* exchange reaction SiH2Cl2(g) + Al(CH3)3(g) → SiH2ClCH3(g) + Al(CH3)2Cl(g): ωB97X-D3(BJ) reaction entropy at 298 K and 1 bar 6.9 J/(mol K), zero-point contribution to the reaction enthalpy 4.1 kJ/mol
* addition channel of the gas-phase MoOCl4 + N2H4 reaction leading to Mo(NH2NH)(OH)Cl4: ωB97X-D3(BJ) reaction entropy at 298 K and 1 bar -174.3 J/(mol K), zero-point contribution to the reaction enthalpy 7.9 kJ/mol
* homogeneous gas reaction ScBr3 + SiH3 → ScBr2 + SiH3Br (abstraction route): ωB97X-D3(BJ) reaction entropy at 298 K and 1 bar -3.8 J/(mol K), zero-point contribution to the reaction enthalpy 8.8 kJ/mol
* protonolysis reaction TaCl5(g) + HCOOH(g) → Ta(HCOO)Cl4(g) + HCl(g): ωB97X-D3(BJ) reaction entropy at 298 K and 1 bar -26.2 J/(mol K), zero-point contribution to the reaction enthalpy -10.3 kJ/mol
* protonolysis reaction Al(CH3)3(g) + HCl(g) → Al(CH3)2Cl(g) + CH4(g): ωB97X-D3(BJ) reaction entropy at 298 K and 1 bar -4.2 J/(mol K), zero-point contribution to the reaction enthalpy 12.0 kJ/mol
* the gas-phase insertion GeH4 + GeH2 → GeH3GeH3: ωB97X-D3(BJ) reaction entropy at 298 K and 1 bar -140.0 J/(mol K), zero-point contribution to the reaction enthalpy 14.9 kJ/mol
* the gas-phase ligand exchange Ir(C2H4)2Cp + Al(CH3)3 → Ir(C2H4)2(CH3) + Al(CH3)2Cp: ωB97X-D3(BJ) reaction entropy at 298 K and 1 bar 20.4 J/(mol K), zero-point contribution to the reaction enthalpy -2.4 kJ/mol
* the gas-phase ligand exchange VOCl3 + BH3 → VH(O)Cl2 + BH2Cl: ωB97X-D3(BJ) reaction entropy at 298 K and 1 bar 29.2 J/(mol K), zero-point contribution to the reaction enthalpy 0.4 kJ/mol
* protonolysis reaction SiHCl3(g) + CH3CH(CH3)OH(g) → SiCl3OCH(CH3)2(g) + H2(g): ωB97X-D3(BJ) reaction entropy at 298 K and 1 bar -56.4 J/(mol K), zero-point contribution to the reaction enthalpy -19.0 kJ/mol
* exchange reaction RuF5(g) + Al(CH3)3(g) → Ru(CH3)F4(g) + Al(CH3)2F(g): ωB97X-D3(BJ) reaction entropy at 298 K and 1 bar 12.2 J/(mol K), zero-point contribution to the reaction enthalpy 4.3 kJ/mol
* gas-phase ligand exchange Ru(dmpd)2 + AlH3 → RuH(dmpd) + AlH2(dmpd), dmpd: 2,4-dimethylpentadienyl: ωB97X-D3(BJ) reaction entropy at 298 K and 1 bar 75.9 J/(mol K), zero-point contribution to the reaction enthalpy -3.1 kJ/mol
* exchange reaction SiH2Cl2(g) + SiH2I2(g) → SiHCl2I(g) + SiH3I(g): ωB97X-D3(BJ) reaction entropy at 298 K and 1 bar 1.9 J/(mol K), zero-point contribution to the reaction enthalpy -1.8 kJ/mol
* formation of BCl2SiH2Cl from BCl3 and SiH2 via gas-phase insertion: ωB97X-D3(BJ) reaction entropy at 298 K and 1 bar -137.8 J/(mol K), zero-point contribution to the reaction enthalpy 16.2 kJ/mol
* gas-phase reaction CH3CH2SH + Si(OH)(OSiH3)3 → H2O + Si(OSiH3)3(SCH2CH3), second reactant: a molecular model of a lone silanol; surface modeled: silica: ωB97X-D3(BJ) reaction entropy at 298 K and 1 bar -47.7 J/(mol K), zero-point contribution to the reaction enthalpy 2.1 kJ/mol
* gas-phase protolysis Rh(C2H4)2Cp + HCl → Rh(C2H4)2Cl + CpH: ωB97X-D3(BJ) reaction entropy at 298 K and 1 bar 33.7 J/(mol K), zero-point contribution to the reaction enthalpy 6.6 kJ/mol
* gas-phase abstraction reaction of H atoms with WO2Cl2 to give WO2Cl and HCl: ωB97X-D3(BJ) reaction entropy at 298 K and 1 bar 56.8 J/(mol K), zero-point contribution to the reaction enthalpy 11.9 kJ/mol
* gas-phase conversion of Ir(acac)(cod) to IrH(SiH3)(acac)(cod) via oxidative addition of SiH4, acac: acetylacetonate, cod: 1,5-cyclooctadiene: ωB97X-D3(BJ) reaction entropy at 298 K and 1 bar -139.5 J/(mol K), zero-point contribution to the reaction enthalpy 10.2 kJ/mol
* homogeneous gas reaction TaCl5 + CH3 → TaCl4 + CH3Cl (abstraction route): ωB97X-D3(BJ) reaction entropy at 298 K and 1 bar 23.3 J/(mol K), zero-point contribution to the reaction enthalpy 17.2 kJ/mol
* gas-phase reaction CH3C(O)OH + cyclo[OSiH2OSiH2] → CH3C(O)OSiH2OSiH2OH, second reactant: a molecular model of a siloxane ring of two Si; surface modeled: silica: ωB97X-D3(BJ) reaction entropy at 298 K and 1 bar -139.0 J/(mol K), zero-point contribution to the reaction enthalpy 3.6 kJ/mol
* the gas-phase protolysis AlH(CH3)2 + CH3OH → Al(CH3O)(CH3)2 + H2: ωB97X-D3(BJ) reaction entropy at 298 K and 1 bar -39.8 J/(mol K), zero-point contribution to the reaction enthalpy -13.5 kJ/mol
* gas-phase reaction Hf(CH3)2Cp2 + cyclo[NHSiH2NHSiH2] → Hf(NHSiH2NHSiH2CH3)(CH3)Cp2, second reactant: a molecular model of a silazane ring of two Si; surface modeled: silicon nitride: ωB97X-D3(BJ) (remark: a structure keeps a stray imaginary mode) reaction entropy at 298 K and 1 bar -175.4 J/(mol K), zero-point contribution to the reaction enthalpy 9.9 kJ/mol
* the gas-phase protolysis SiHCl3 + HCOOH → SiCl3OCHO + H2: ωB97X-D3(BJ) reaction entropy at 298 K and 1 bar -43.8 J/(mol K), zero-point contribution to the reaction enthalpy -20.7 kJ/mol
* formation of Al(SiCl2CH3)(CH3)2 from Al(CH3)3 and SiCl2 via gas-phase insertion: ωB97X-D3(BJ) reaction entropy at 298 K and 1 bar -151.1 J/(mol K), zero-point contribution to the reaction enthalpy 9.6 kJ/mol
* gas-phase reaction Si(CH3)2(N(CH3)2)2 + Si(OH)(CH3)(OSiH3)2 → Si(CH3)(OSiH3)2(OSi(CH3)2(N(CH3)2)) + HN(CH3)2, second reactant: a molecular model of a silanol beside a methyl; surface modeled: a low-k organosilicate: ωB97X-D3(BJ) reaction entropy at 298 K and 1 bar -49.7 J/(mol K), zero-point contribution to the reaction enthalpy 8.4 kJ/mol